Calculated properties

We ran ωB97M-V//ωB97X-D3(BJ) on the gas-phase DEA pathway from GeH2(SiH3) to the fragment anion SiH3⁻ and its neutral counterpart GeH2 (remark: not checked against measurements) and found that its thermochemical threshold energy at 0 K is 0.57 eV.

When the gas-phase dissociative electron attachment e⁻ + Pt(MeCp) → Pt + MeCp⁻ is calculated with B2GP-PLYP-D3(BJ)//ωB97X-D3(BJ) (remark: not checked against measurements; a ground state's spin is unsure), the thermochemical threshold energy at 0 K is 1.13 eV.

We ran CCSD(T)//ωB97X-D3(BJ) on the gas-phase dissociative electron attachment e⁻ + YI2 → YI⁻ + I (remark: not checked against measurements; includes a large, rough spin-orbit shift) and found that its thermochemical threshold energy at 0 K is 2.61 eV.

When the process TeH(g) + e⁻ → Te⁺(g) + H(g) + 2e⁻ is calculated with ωB97M-V//ωB97X-D3(BJ) (remark: not checked against measurements), the thermochemical threshold energy at 0 K is 11.73 eV.

We ran PBE0-D3(BJ)//ωB97X-D3(BJ) on MoCl(NH2)⁻ formation by electron attachment to gas-phase MoCl2(NH2) with loss of a neutral chlorine atom (remark: not checked against measurements; a ground state's spin is unsure) and found that its thermochemical threshold energy at 0 K is 3.05 eV.

We ran ωB97M-V//ωB97X-D3(BJ) on the gas-phase dissociative electron attachment e⁻ + InF(OH)2 → In(OH)2 + F⁻ (remark: not checked against measurements) and found that its thermochemical threshold energy at 0 K is 1.26 eV.

We ran PBE0-D3(BJ)//ωB97X-D3(BJ) on the gas-phase dissociative electron attachment e⁻ + MoCpH → MoH⁻ + Cp (remark: not checked against measurements; a ground state's spin is unsure) and found that its thermochemical threshold energy at 0 K is 2.59 eV.

We ran B2GP-PLYP-D3(BJ)//ωB97X-D3(BJ) on the gas-phase dissociative electron attachment e⁻ + AgCl(N2) → Ag(N2)⁻ + Cl (remark: not checked against measurements) and found that its thermochemical threshold energy at 0 K is 2.48 eV.